Computed values

W on Hf's site next to Y on Hf's site in monoclinic HfO2 [P21/c] (charge -1, spin 1, about C1 symmetry, nucleus: Hf with 7 O at 2.04 to 2.23 Å, 3.4 Å from the atom with the most spin) was studied in DD-PBE0 on HSE06 geometries, where its atomic spin population (Voronoi partitioning) equals 0.004 electrons.
Within PBEsol on HSE06 geometries, the F–Cl complex (FO–ClO) in monoclinic ZrO$_{2}$ [P2$_{1}$/c, monoclinic] (charge -1, spin 1/2, on the O site with 3 Zr at a mean 2.09 Å and the O site with 3 Zr at a mean 2.09 Å, about C1 symmetry, nucleus: Zr with 7 O at 2.06 to 2.26 Å, 3.19 Å from the atom with the most spin) (remark: this charge is never the stable one) is found to have an atomic spin population (Voronoi partitioning) of 0.121 electrons.